Q: What does PBEsol ΔSCF on r²SCAN geometries give for S on O's site next to Zr on Si's site in alpha-quartz SiO2 (P3221) (charge +2, atom: S with 1 O at 1.78 Å, 1 Si at 2.15 Å and 1 Zr at 3.02 Å, part of the defect) (remark: such values missed their lab check, which had only other elements; less sure, as charge may have moved towards the hole)?
A: The ΔEB(S 2p) relative to S_O (q = 0) is 3.43 eV.

Q: What does r²SCAN on r²SCAN+rVV10 geometries give for an N atom (bonded to 2 C and Si, and to Si of the surface) of intact adsorbed SiMe3(NMe2) on bare (10-10)-oriented β-Si3N4 surface (adsorption density 0.76 nm⁻²) (remark: a bond of the surface opens)?
A: The Bader atomic charge q(N) in the electronic ground state is -1.61 e, the Bader charge of N with the core hole (hole charge included) is -1.38 e and the core-hole-induced increase in the adsorbate's Bader electron count (overestimates CT) is 0.16.

Q: What does PBEsol on HSE06 geometries give for a C–Ga defect pair (C_N–Ga_Al) in wurtzite aluminum nitride (P63mc, #186) (charge +1, spin 1, about C1 symmetry, nucleus: Al with 3 N at 1.85 to 1.89 Å and 1 C at 1.98 Å, 1.98 Å from the atom with the most spin)?
A: The quadrupole coupling constant CQ(²⁷Al) is -3.92 MHz and the Voronoi spin population of the atom is 0.018 electrons.

Task: estimate the RPBE//rev-vdW-DF2 result for the breakup of surface-bound Rh(CH2CHCH2)3 into adsorbed Rh(CH2CHCH2)2 and CH2CHCH2 fragments on the (211) face of rhodium already carrying 7.9 NH per square nanometer (slab area 1.78 × 10⁻¹⁴ cm² per cell) (remark: the clean surface's value is doubtful).
Answer: ΔETS relative to the clean surface (gas-phase reference for both) 2.59 eV

Task: estimate the HSE06 + one-dimensional multiphonon theory result for Ca-site Y in fluorite calcium fluoride (net spin moment: 1 μB for charge 0, 0 μB for charge -1, metastable defect configuration for charge 0) (remark: one charge is never the lowest (negative U); such values missed their lab check badly, and real capture can be far faster).
Answer: electron capture cross-section σn at 300 K via direct multiphonon emission, defect charge q = 0 before capture 5.1e-14 cm², electron capture cross-section σn at 150 K via direct multiphonon emission, defect charge q = 0 before capture 6.9e-14 cm², electron capture cross-section σn at 450 K via direct multiphonon emission, defect charge q = 0 before capture 4.2e-14 cm², electron trapping coefficient at 300 K via direct multiphonon emission, trap charge state 0 prior to capture 8e-07 cm³/s and local Arrhenius activation energy of the electron-capture cross-section σn at about 300 K, trap charge 0 before capture -0.01 eV

Q: What does r²SCAN+rVV10 with HSE06 band edges + a hydrogenic model with r²SCAN's band mass give for Pb-site Gd in rock-salt lead selenide (μ_Gd − μ_Gd(elemental) = 0 eV, μ_Pb − μ_Pb(elemental) = 0 eV) (remark: the guest's 4f shell is frozen; not checked against measurements)?
A: The E_f(q = 0, EF = E_VBM) is -3.40 eV.

Task: estimate the rev-vdW-DF2 result for the reaction Ni(dmap)2* → Ni(CH3N(CH3)CHCH(CH3)O)(dmap)* + H* on Ni/Si-terminated NiSi(111) precovered with 2.6 N(CH3)2 per nm² (1.54 nm² cell, dmap: 1-dimethylamino-2-propoxide) (remark: this method missed its lab check on clean surfaces' barriers; the layer rearranges into a higher form than its reference, and a lower one may exist).
Answer: energy barrier for the surface reaction from the adsorbed initial state 2.11 eV

Q: What does r²SCAN give for V on Ta's site in Ta2C (P-3m1) (rich limits set by the pure elements or spontaneous vacancies, ignoring other compounds) (remark: not checked against measurements)?
A: The solution energy of V under Ta-rich conditions, relative to bulk V is 0.51 eV and the solution energy of V under C-rich conditions, relative to bulk V is -0.58 eV.

Task: estimate the r²SCAN result for a Zn atom (bonded to 4 O; 3.74 Å from the defect) at an O vacancy (charge +2; the missing O was bonded to 2 Ga and 1 Zn; nearest metals Zn at 2.3 Å, Ga at 2.9 Å, Ga at 2.9 Å, Zn at 3.0 Å and Zn at 3.2 Å) in a-GaZnO (Ga:Zn = 1:5) (remark: such values missed their lab check; a learned potential made the glass; includes a lasting rearrangement of the glass).
Answer: nuclear quadrupole coupling constant C_Q of ⁶⁷Zn 30.0 MHz and ηQ 0.41

Q: What does r²SCAN give for Sn solute atom at a CSL interface of Cu(111) and W(110) (substitution on the most open Cu site at one solute atom per 1.11 nm², 10:8 surface-cell supercell, twisted 5.3°, W strained by -0.3% and -2.3%) (remark: not checked against measurements; an idealized interface, with no sites tried inside the W)?
A: The segregation energy from substitutional solution in bulk copper (negative when the solute is bound) is -0.20 eV.

Q: What does GGA-PBEsol give for a 4-atom Zn cluster on Ag(111) (lowest form found, unreacted with the surface) (remark: the same calculation in r2SCAN+rVV10 missed its lab check)?
A: The Eb = [n E_adatom/slab − E_cluster/slab − (n − 1) E_slab]/n is 0.14 eV, the dissociation energy for loss of one atom as an isolated adatom is 0.14 eV, the E_form per atom (vs. bulk metal) is 0.33 eV, the binding energy per atom relative to free atoms (positive = bound) is 1.25 eV and the E_frag (2 + 2 atoms, fragments adsorbed) is 0.49 eV.

Q: What does r²SCAN give for an O atom (bonded to 4 In; 3.49 Å from the defect) at interstitial H (charge +1; as a hydroxyl; nearest metals Zn at 2.5 Å, Zn at 2.5 Å, In at 2.7 Å, In at 2.7 Å and In at 2.8 Å) in a-InZnO (In:Zn = 5:1) (remark: such values missed their lab check; a learned potential made the glass)?
A: The ¹⁷O quadrupolar coupling constant C_Q is 2.17 MHz and the ηQ is 0.38.